{"formula": "In7As4Sb3", "sg": "#146", "case": "phosphorus-on-arsenic substitution (PAs) (site 2 of 2), 1 out of 8", "xc": "DFT-r2SCAN", "lattice parameter a [Å]": 11.75, "lattice parameter c [Å]": 10.88, "mean dopant-site bond length (CN = 4) [Å]": 2.590, "volumetric strain based on volume per atom [%]": -0.848}
{"formula": "FrLiZnSe2", "sg": "#119", "xc": "DFT-PBEsol", "lattice parameter a [Å]": 4.182, "lattice parameter c [Å]": 14.65, "density ρ [g/cm3]": 5.875, "mean nearest-neighbour distance [Å]": 2.759, "average bond length from Zn to its 4 closest atoms [Å]": 2.519}
{"formula": "Nb3NiSe6", "sg": "#182", "xc": "DFT-r2SCAN", "remark": "not the ground state", "lattice parameter a [Å]": 6.047, "lattice parameter c [Å]": 12.58}
{"formula": "Ca4ZrPd5", "sg": "P4/mmm", "xc": "DFT-r2SCAN", "lattice parameter a [Å]": 3.429, "lattice parameter c [Å]": 17.89, "density ρ [g/cm3]": 6.186, "mean nearest-neighbour distance [Å]": 2.961, "smallest interatomic separation [Å]": 2.820}
{"formula": "BaMg2P2", "sg": "#139", "case": "silicon-on-phosphorus substitution (SiP), 1 out of 18", "xc": "DFT-r2SCAN", "lattice parameter a [Å]": 4.261, "lattice parameter c [Å]": 13.33, "mean dopant-site bond length (CN = 4) [Å]": 2.685, "volumetric strain based on volume per atom [%]": 0.274}
{"formula": "NaSeAsS", "sg": "Cc", "case": "Mg substituting for Na, 1 in 8", "xc": "DFT-r2SCAN", "lattice parameter a [Å]": 12.82, "lattice constant b [Å]": 5.714, "lattice parameter c [Å]": 5.652, "mean dopant-site bond length (CN = 6) [Å]": 2.731, "volumetric strain based on volume per atom [%]": -4.567}
{"formula": "Sr2Pt4Ga3Si", "sg": "C222", "case": "Zn substituting for Ga (4-fold site), 1 in 9", "xc": "DFT-r2SCAN", "remark": "doubtful: a reported test of magnetic order or of stability may not show what is said of it", "lattice parameter a [Å]": 5.928, "lattice constant b [Å]": 6.608}
{"formula": "chalcopyrite CuGaTe2", "case": "chlorine-on-tellurium substitution (ClTe), 1 out of 16", "xc": "DFT-r2SCAN", "lattice parameter a [Å]": 6.051, "lattice parameter c [Å]": 12.07, "mean dopant-site bond length (CN = 4) [Å]": 2.854, "volumetric strain based on volume per atom [%]": 1.052}
{"formula": "Mg3Y2Cu", "sg": "#194", "case": "manganese-on-magnesium substitution (MnMg), x_Mn = 16.7%", "xc": "DFT-PBEsol", "lattice parameter a [Å]": 5.790, "lattice parameter c [Å]": 8.962, "mean dopant-site bond length (CN = 12) [Å]": 3.037, "volumetric strain based on volume per atom [%]": -4.199}
{"formula": "LaPd4B", "sg": "P6/mmm", "xc": "DFT-r2SCAN", "lattice parameter a [Å]": 5.478, "lattice parameter c [Å]": 7.640}
{"formula": "ZrSe3", "case": "2D form", "xc": "DFT-r2SCAN", "lattice parameter a [Å]": 3.779, "lattice constant b [Å]": 5.485, "thickness d from the bottommost to the topmost atom [Å]": 6.213}
{"formula": "Ga3Al3P4As2", "sg": "#8", "xc": "DFT-r2SCAN", "lattice parameter a [Å]": 14.53, "lattice constant b [Å]": 3.903, "lattice parameter c [Å]": 9.324}
{"formula": "InGa3P3As", "sg": "#8", "case": "sulfur-on-phosphorus substitution (SP) (site 2 of 4), 1 out of 12", "xc": "DFT-r2SCAN", "lattice parameter a [Å]": 7.944, "lattice constant b [Å]": 15.95, "lattice parameter c [Å]": 5.642, "mean dopant-site bond length (CN = 4) [Å]": 2.506, "volumetric strain based on volume per atom [%]": 0.914}
{"formula": "Sc4PAsBi2", "sg": "P2/m", "xc": "DFT-r2SCAN", "lattice parameter a [Å]": 6.883, "lattice constant b [Å]": 3.978, "lattice parameter c [Å]": 7.127}
{"formula": "WMo7", "sg": "P4/mmm", "xc": "DFT-r2SCAN", "lattice parameter a [Å]": 4.461, "lattice parameter c [Å]": 6.300}
{"formula": "In2PbCl2Br2", "sg": "#2", "xc": "rVV10", "lattice parameter a [Å]": 4.310, "lattice constant b [Å]": 7.414, "lattice parameter c [Å]": 8.268}
{"formula": "YMnPdSi2", "sg": "#119", "xc": "DFT-r2SCAN", "lattice parameter a [Å]": 4.046, "lattice parameter c [Å]": 9.794, "density ρ [g/cm3]": 6.347, "mean nearest-neighbour distance [Å]": 2.513, "smallest interatomic separation [Å]": 2.362}
{"formula": "CoPtNi2Al2", "sg": "P4mm", "case": "Ru substituting for Co, 1 in 4", "xc": "DFT-r2SCAN", "lattice parameter a [Å]": 2.804, "lattice parameter c [Å]": 9.405, "volumetric strain based on volume per atom [%]": 1.169}
{"formula": "V2Ru3Fe3", "sg": "#160", "xc": "DFT-PBEsol", "lattice parameter a [Å]": 4.136, "lattice parameter c [Å]": 20.28}
{"formula": "hexagonal ZrO", "sg": "#189", "case": "hydrogen-on-oxygen substitution (HO), 1 out of 18", "xc": "DFT-r2SCAN", "lattice parameter a [Å]": 5.279, "lattice parameter c [Å]": 3.199, "mean dopant-site bond length (CN = 5) [Å]": 2.255, "volumetric strain based on volume per atom [%]": -0.025}
{"formula": "chalcopyrite AgInS2", "case": "titanium-on-indium substitution (TiIn), 1 out of 10", "xc": "DFT-r2SCAN", "lattice parameter a [Å]": 5.870, "lattice parameter c [Å]": 11.34, "mean dopant-site bond length (CN = 4) [Å]": 2.354, "volumetric strain based on volume per atom [%]": -0.818}
{"formula": "Mg5ZnO6", "sg": "#155", "case": "phosphorus-on-oxygen substitution (PO) (site 1 of 3), 1 out of 24", "xc": "DFT-r2SCAN", "lattice parameter a [Å]": 6.072, "lattice parameter c [Å]": 12.96, "mean dopant-site bond length (CN = 5) [Å]": 2.346, "volumetric strain based on volume per atom [%]": 4.037}
{"formula": "SiTe", "sg": "#164", "xc": "r2SCAN+rVV10", "lattice parameter a [Å]": 3.860, "lattice parameter c [Å]": 23.94, "density ρ [g/cm3]": 5.022, "mean nearest-neighbour distance [Å]": 2.673, "average spacing between adjacent layers [Å]": 7.980}
{"formula": "ScRuFe2C", "sg": "#123", "xc": "DFT-r2SCAN", "lattice parameter a [Å]": 3.859, "lattice parameter c [Å]": 4.124}